{"formula": "molybdenum (100) (clean starting surface, added fluorine coverage 15.2 nm⁻²)", "case": "recoil ejection of MoF3 from the surface, kick along the outward normal to the group MoF3 as a whole with ligands that it shared with its neighbours, which has 9 Mo-Mo and 3 F-Mo bonds to the surface and whose Mo lies 1.35 Å below the highest atom, 0.79 nm² cell at 0 K", "xc": "r2SCAN molecular dynamics", "remark": "not checked against measurements", "outward translational energy of desorbed MoF3 (estimated, 12.21 eV recoil) [eV]": 5.70}